r²SCAN on r²SCAN+rVV10 geometries gives a free-standing HfO2 slab (parent phase: tetragonal P42/nmc, orientation: (101), cation layers: 6) (indices based on a 3.6 × 3.6 × 5.2 Å unit cell, no adsorbates, 2 Y_Hf + 1 V_O per 45 Å² cell, dopants at the slab center) (remark: not checked against measurements; the doped film is only metastable) a doping reaction energy (reactant: bixbyite Y2O3, by-product: monoclinic HfO2) of -0.202 eV per Y and a magnitude of the doping-induced change in the vacuum-level step of 0.42 eV.

LDA on r²SCAN+rVV10 geometries predicts that a free-standing Hf0.5Zr0.5O2 slab (parent phase: tetragonal P42/nmc, orientation: (101), cation layers: 6) (indexed on a 3.6 × 3.6 × 5.2 Å cell, Hf and Zr in alternate planes, bare, doped with 2 Y for Hf and 1 O vacancy per 45 Å² cell, dopants in the outermost cation layer) (remark: not checked against measurements; the doped film is only metastable) has a doping reaction energy (reactant: bixbyite Y2O3, by-product: monoclinic HfO2) of -0.821 eV per Y and a doping-induced change in the vacuum level difference (dopant-side surface minus opposite surface) of -0.16 eV.